orthorhombic Ba3SnO4 (barium tin oxide) [Pmm2]; SevenNet-0 (machine-learned potential) (remark: doubtful: it relaxed to a cell whose proportions differ from the given one's by over 8%); shear modulus (Hill average): 23.15 GPa; Young's modulus (Hill average): 61.35 GPa; Poisson's ratio (Hill average): 0.325; longitudinal speed of sound in a polycrystal: 3.849 km/s; transverse speed of sound in a polycrystal: 1.959 km/s; elastic Debye temperature: 239.0 K
rhombohedral Ag3AsSe3 [R3c]; DFT (PBEsol); hole mass (harmonic mean over directions): 0.345 m_e
tetragonal Sr2Ca2Sb2S [I4/mmm]; rSCAN; volume: 33.1 Å³/atom
monoclinic LiLa2TaO6 (lithium lanthanum tantalum oxide) [P2_1/c]; r2SCAN meta-GGA; theoretical smallest direct gap: 4.547 eV
rhombohedral CdHg2S2Se [R3m], -0.75% (0001) biaxial strain; HSE06 hybrid DFT; volume: 26.8 Å³/atom
PdPt3Si4 [P-1], -1.5% uniaxial strain along [100]; HISS+SOC; theoretical band gap: 0.00 eV
monoclinic Sr2YBiO2Te3 [Cm], -2.4% (001) biaxial strain; PET-MAD-S 1.6 (machine-learned potential); energy relative to the unstrained cell: 8.645 meV/atom; mean in-plane stress, positive in tension: -2.162 GPa
monoclinic Cu4CoSn2S7 (copper cobalt tin sulfide) [C2]; rSCAN (remark: not the ground state); largest spin moment on one atom: 2.348 μB
monoclinic Ag-Al-Cd compound Ag10AlCd [C2/m], -2.25% biaxial strain in (010), no Poisson relaxation; r2SCAN meta-GGA; mean distance to the nearest neighbour: 2.813 Å; shortest distance from Cd to its first shell of neighbours: 2.864 Å; longest distance from Cd to its first shell of neighbours: 2.954 Å
SrPdMnGe2 [I-4m2]; SCAN; net magnetic moment: 0.69 μB/atom
PbBiSbB2O7 [R3]; MACE-MPA-0 (machine-learned potential); lowest optical phonon at the zone centre (negative if imaginary): -29.70 cm⁻¹
monoclinic Ca2Cu2Cr2TeS5 [Pm]; HSE06 hybrid DFT (remark: doubtful); mean electron effective mass: 0.68 m_e